Computed values

Within r2SCAN, arsenic on the gallium site in zinc-blende GaP (F4̄3m, #216) (lowest-energy configuration for each charge state) (remark: not checked against measurements) is found to have a relaxation volume in charge state +1 with the Fermi level at the valence band maximum of 6.8 Å³, a relaxation volume in charge state +1 with the Fermi level at the conduction band minimum of 3.7 Å³, a change in formation energy per unit tensile biaxial strain in the (001) plane for charge state +1 with the Fermi level at the valence band maximum of -43 meV/% and a strain coefficient of the formation energy for uniaxial stress along [110], tension positive, charge state q = +1, EF = VBM of -21 meV/%.

a carbon vacancy close to the interface between an Al₂O₃ overlayer and 4H-SiC(0001) (1.4 Å into the 4H-SiC from interface 1, the Si face, (0001), of 4H-SiC against Al2O3, at a site bonded to 4 Si, Fermi level at the VBM of 4H-SiC, against graphite) was studied in HISS (remark: one site in one model; the defect moves or rebonds away from this site; not converged with the cell's size; not checked against measurements), where its ΔHf (q = +4) equals -1.13 eV and its ΔHf (q = +3) equals -0.52 eV.

A Ga atom (neighbours O at 1.81, 1.84 and 1.91 Å; H at 1.56 Å; nearest metal In at 3.19 Å; 1.56 Å from the defect) at an O vacancy holding two H (charge 0; as two H on metals; the missing O was bonded to 3 Ga; nearest metals Ga at 2.1 Å, Ga at 2.3 Å, Ga at 2.9 Å, Zn at 3.0 Å and Ga at 3.2 Å) in amorphous In-Ga-Zn-O (In:Ga:Zn = 1:4:1) was studied in r2SCAN (remark: not checked against measurements; a learned potential made the glass; includes a lasting rearrangement of the glass; with the core hole its sign may differ), where its initial-state Ga 1s core-level binding energy shift relative to the Ga average in the defect-free film equals 0.22 eV and its ΔEB(Ga 1s, initial state) with respect to the same site in the defect-free cell equals 0.32 eV.

Zn solute in IrSi (Pnma, #62) (chemical potentials bounded by the elemental phases or spontaneous vacancy formation, competing compounds not considered) was studied in RPBE on r2SCAN geometries (remark: not checked against measurements), where its equilibrium activation energy for diffusion by the interstitial mechanism, relative to its most stable site (Ir-rich limit) equals 2.12 eV and its equilibrium activation energy for diffusion by the interstitial mechanism, relative to its most stable site (Si-rich limit) equals 2.83 eV.

Within r2SCAN + transition-state theory with a kT/h prefactor, a vacant O site near the boundary between a nitrided SiO₂ film and the polar faces of the 4H polytype of SiC (0.6 Å into the amorphous SiO2 from interface 2, the C face, (000-1), of 4H-SiC against nitrided SiO2, total charge +1, reaction: among the atoms of Si-H-C, a step that breaks C-H and forms C-Si and O-H) (remark: one path at one site in one model; a more direct path may be much lower; not checked against measurements) is found to have a log10(k_forward [s⁻¹]), ZPE included, at 125 °C of -1.4 and a log10(k_forward [s⁻¹]), ZPE included, at 400 °C of 4.7.

a ligand-exchange intermediate for IrCl₃(g) + AlI₃(g) → IrCl₂I(g) + AlClI₂(g) (on the triplet surface, with both reactant-side and product-side bonds) was studied in ωB97X-D3(BJ), where its d(Al–Cl) for the bond formed by the reaction equals 2.18 Å and its Mayer bond order of the Al–Cl bond formed in the reaction equals 0.94.

an isolated V atom on a single MoSe₂ layer was studied in rev-vdW-DF2 (remark: the same calculation in r2SCAN+rVV10 missed its lab check on barriers; a closer site of lower spin may have been missed), where its lowest hopping diffusion barrier equals 0.610 eV.

a single Mo adatom at an A step (with a square microfacet) of fcc Co(111) was studied in transition-state theory on RPBE (remark: the same calculation in r2SCAN+rVV10 missed its lab check on barriers; the adatom is metastable, as it's lower once it enters or rearranges the surface; functionals disagree on its spin), where its jump rate per path over the step edge to the lower terrace at 25 °C equals 0.16 s⁻¹, its jump rate per path over the step edge to the lower terrace at 100 °C equals 80 s⁻¹, its jump rate per path over the step edge to the lower terrace at 250 °C equals 98000 s⁻¹ and its jump rate per path over the step edge to the lower terrace at 400 °C equals 5.1e+06 s⁻¹.

silver segregated at the Mo(110)∥Ru(0001) coincidence interface (area per solute 1.05 nm², surface cell ratio 15:16, relative rotation 24.7°, residual Ru strain 3% / 0.9%) was studied in r2SCAN (remark: this method missed its lab check; an idealized interface, with no sites tried inside the Ru), where its Rice-Wang change in cleavage work per impurity atom (negative when embrittling), impurity left on the Mo side of the cleaved interface equals -1.23 eV and its change in the Griffith work of interfacial separation due to the solute (solute on the Mo fracture surface) equals -0.19 J/m^2.

Within harmonic transition-state theory on r2SCAN+rVV10//rev-vdW-DF2, the reaction ScCl3* + Si* → ScCl2* + SiCl* on Sc/Si-terminated ScSi(010) (axes c < a < b) (remark: the same calculation in rev-vdW-DF2 missed its lab check on barriers; a bond is so stretched that an adsorbate may be little more than its pieces; close to its periodic image, so may depend on the cell's size) is found to have a log₁₀(k_−1/s⁻¹), reverse step, per site with θ = 1 for each reacting adsorbate, T = 300 °C of 4.2.

An O atom (bonded to 3 Al at 1.76 to 1.81 Å; 3.2 Å from the defect's centre; 0.3 Å into the amorphous Al2O3 from the interface) at interstitial H (charge +1; 1.5 Å into the amorphous SiO2 from the interface) in a stack of amorphous Al2O3 on amorphous SiO2 was studied in HSE06 ΔSCF (remark: atoms' shifts narrowly missed their lab check; one small model of the interface; includes a wider rearrangement of the stack; not converged with the cell's size), where its O 1s chemical shift relative to the same atom in the absence of the defect equals 0.12 eV.

Within r2SCAN, lanthanum on the gallium site in Ga₇AlAs₈ (F4̄3m, #216) (atomically ordered alloy, substitution at the 4a Wyckoff site, 4 neighbouring As atoms, average site–As distance 2.46 Å) is found to have a QTAIM charge of the La atom with the defect in the 0 charge state of 1.58 e.

Within r2SCAN, Ti₅Si₃ (P6₃/mcm, #193) (Mn₅Si₃-type, uniaxial tension along [21̄1̄0], other stress components relaxed) (remark: run without spin, though a magnetic state lies lower at the highest stress) is found to have a lowest zone-center optical phonon frequency under 17.5% tensile strain (negative = imaginary) of 2.90 THz.

Within HSE06-D3(BJ)//r2SCAN+rVV10, the etch step H2O2(g) → H2O (near the surface, with no covalent bond to it) + O (on the site's neighbour Si and a further Si), with the surface's Si-Si parted (the first reaction of H2O2 near the Ge-Si back bond of (*Ge)(*Si)(*SiH)GeH) on H/Si₀.₅Ge₀.₅(100)-(2×1) at a coverage of one H on each dimer atom (near the site: one Si that starts bonded to Si at 2.34, Si at 2.36, Si at 2.39 and Ge at 2.40 Å, 1.22 nm² cell) (remark: not checked against measurements; one random arrangement of the alloy) is found to have an adsorption energy E_ads before reaction (negative = exothermic) of -0.27 eV and an energy of the product state with respect to the non-interacting reactants of -4.78 eV.

AlI3 adsorbed on Al-terminated γ-TiAl(110) precovered with 4.4 N(CH3)2 per nm² (1.37 nm² surface supercell) was studied in optB88-vdW//rev-vdW-DF2 (remark: the same calculation in rev-vdW-DF2 missed its lab check on clean surfaces; the surface itself rearranges; the layer rearranges into a higher form than its reference, and a lower one may exist), where its adsorption energy ΔE_ads (exothermic negative) equals -1.03 eV.

the gas-phase dissociative ionization e⁻ + AsMe2(OSiMe3) → AsMe2 + OSiMe3⁺ (rearranged) + 2 e⁻ was studied in ωB97M-V//ωB97X-D3(BJ) (remark: not checked against measurements), where its Eth (thermochemical, 0 K) equals 9.68 eV.